At the HISS level, an O vacancy near the interface of HfO2/SiO2 on Si0.75Ge0.25(001) strained to Si (0.7 Å into the amorphous SiO2 from interface 1, the upper (001) face of Si0.75Ge0.25 against SiO2, total charge 0, reaction: Si-Si + H2 → Si-H + H-Si) (remark: one path at one site in one model; the reactants have a lower arrangement; not checked against measurements) shows an energy of the initial state relative to the neutral site alone and H2 in the gas of 0.45 eV.

At the r²SCAN ΔSCF level, a defect pair of a substitutional Sb impurity and a Cl interstitial in diamond cubic Si (charge 0, atom: Si with 1 Cl at 2.08 Å and 3 Si at 2.32 to 2.34 Å, 2.1 Å from the defect) (remark: such values missed their lab check; one k-point can split like atoms by about 0.3 eV; the frozen core may make Si's shifts 10 to 20% too large) shows a core-level Si 2p binding-energy shift (relative to the perfect crystal) of 0.40 eV, an initial-state part of the Si 2p shift (relative to the perfect crystal) of 0.42 eV and a final-state (screening) part of the Si 2p shift (relative to the perfect crystal) of -0.02 eV.

According to rev-vdW-DF2, a coherently strained Ni film on fcc-Co(111) (remark: the same calculation in r2SCAN+rVV10 missed its lab check on wetting) has an energy per atom to add monolayer 1 from the unstrained bulk metal (negative if it wets) of -0.12 eV, an energy per atom to add monolayer 2 from the unstrained bulk metal of 0.02 eV, an energy per atom to add monolayer 3 from the unstrained bulk metal of 0.01 eV, a change in surface energy from the first monolayer, against the bulk metal of -0.35 J/m² and an energy per atom to bury the first monolayer under the substrate's top layer of 0.16 eV.

According to r²SCAN+rVV10, Ti(NMe2)4 adsorbed on bare NiAl(110) (associative (non-dissociative) adsorption at 1.08 nm⁻²) has a net Bader charge on the adsorbate of -0.54 e and a work function change on adsorption of -1.80 eV.

According to ωB97M-V without VV10//ωB97X-D3(BJ), gaseous InCl2(NHtBu) (name: (tert-butylamido)dichloroindium) has a dipole moment of 3.58 D.

According to r²SCAN+rVV10, one He atom on free-standing monolayer 1H-MoS2 with one Mo vacancy (in its well within the opening) has a net spin moment of 0.00 μB.

At the r2SCAN level, wurtzite GaN with Sc on 41.7% of the cation sites ((0001) film at +3% biaxial strain, one quasi-random Ga28Sc20N48 cell) (remark: not checked against measurements) shows an electromechanical coupling kt² of 32.1 %.

At the B2GP-PLYP-D3(BJ)//ωB97X-D3(BJ) level, the production of OH⁻ plus AlF by dissociative attachment of a free electron to vapor-phase AlF(OH) (remark: not checked against measurements) shows a thermochemical threshold energy at 0 K of 1.59 eV.

According to PBEsol with spin–orbit coupling + Landauer transport, the C40 TaSi2(0001)/O/C40 TaSi2(0001) junction with 6.7 O atoms/nm² (bottom-up layer sequence, 0° between close-packed rows) (remark: the same calculation in r2SCAN missed its lab check on sharp joins of pure metals; an idealized interface; a lower structure may exist) has a specific resistance of 6.05 fΩ m², a mean electron reflection probability of 67.2 % and a Landauer conductance per area of 0.1111 ×10¹⁵ S/m².

According to HSE06 ΔSCF on r²SCAN+rVV10 geometries, a Cl atom (bonded to Ga of the surface) of reacted BCl3 (split into BCl2 (on O and Zn) and Cl (on Ga)) on InGaZnO4 (amorphous, bare surface) (coverage = 0.86/nm2) (remark: not checked against measurements; one small patch, and a learned potential made the glass; other products may be lower) has a core-level Cl 2p3/2 binding-energy shift (relative to Cl bonded to B in gaseous BCl3) of -2.10 eV.

According to HSE06, a regular Hf-O bond near the interface of monoclinic HfO2(001) on amorphous SiO2 (0.3 Å into the monoclinic HfO2 from interface 1, total charge 0, reaction: Hf-O + H2O → Hf-OH + H-O) (remark: one path at one site in one model; not checked against measurements) has an energy of the initial state relative to the neutral site alone and H2O in the gas of -0.64 eV, an energy of the transition state relative to the neutral site alone and H2O in the gas of 0.86 eV and an energy of the final state relative to the neutral site alone and H2O in the gas of -0.07 eV.

At the transition-state theory on optB88-vdW//r²SCAN+rVV10 level, the reaction AcOH → OAc* + H* (by O-H scission; AcOH = acetic acid) on disordered RuO2 layer on Ru(0001), with 3.8 OH per nm² (a model of ruthenium's native oxide) (1.57 nm² supercell, gas pressure 10 Pa) (remark: r2SCAN+rVV10 missed its lab check on sticking probabilities; a lower path may exist; its electronic state is in doubt; one patch of a glass that a learned potential made; the saddle may be that of another motion; with estimated vibrations) shows a log10 of the rate constant of the reaction from the adsorbed state in s⁻¹ (250 °C) of 8.1.

At the LDA level, an AbA BcB-stacked WSe2 bilayer at 0° twist (compressed along the stacking direction at 1 GPa, stacking written bottom first, anions in caps) (remark: not checked against measurements) shows a valence band maximum relative to the vacuum above of -5.166 eV and a conduction band minimum relative to the vacuum above of -3.965 eV.

At the a collision-limit estimate on ωB97M-V//PBE0-D3(BJ) level, the gas-phase reaction ScCl2(hmds) → ScCl2 + hmds (hmds: bis(trimethylsilyl)amido) (remark: not checked against measurements; unsure, as CCSD(T) disagrees) shows a log10 of an upper bound on the high-pressure rate constant in s⁻¹ (200 °C) of -32.4, a log10 of an upper bound on the high-pressure rate constant in s⁻¹ (300 °C) of -23.1 and a log10 of an upper bound on the high-pressure rate constant in s⁻¹ (400 °C) of -16.5.

According to ωB97M-V//ωB97X-D3(BJ), the gas-phase dissociative ionization e⁻ + Rh(Me-amd)(C2H4) → Rh(C2H4)⁺ + Me-amd + 2 e⁻ (Me-amd: N,N'-dimethylacetamidinato) (remark: not checked against measurements) has a thermochemical threshold energy at 0 K of 10.07 eV.

At the harmonic transition-state theory on RPBE//rev-vdW-DF2 level, the reaction Ru(PhEt)(chd)* → Ru(chd)* + PhEt* on Ru(0001) precovered with 0.6 PhEt per nm² (1.59 nm² cell, PhEt: ethylbenzene, chd: 1,3-cyclohexadiene) (remark: DFT didn't follow the whole path; may be too fast, as any rise to the separated fragments isn't counted; the reactant is unbound in this method, so this means little) shows a log10 of the forward rate constant in s⁻¹ (200 °C) of -0.5, a log10 of the forward rate constant in s⁻¹ (300 °C) of 1.8 and a log10 of the forward rate constant in s⁻¹ (400 °C) of 3.4.